GFN1-xTB (tight binding) run on 1T-niobium diselenide, Y-on-Nb substitution, substituted fraction x = 1/9 (remark: doubtful: it relaxed to a cell whose proportions differ from the given one's by over 8%) finished: average DOS within approximately ±0.4 eV of the Fermi level = 1.010 states/eV per atom
DFT-r2SCAN run on ZnIn2SnSb4 (I-42m), (100) surface, 16.0 Å film finished: nearest-neighbor distance averaged over all atoms = 2.743 Å, slab thickness between the outermost nuclei = 16.36 Å, shortest interatomic distance = 2.662 Å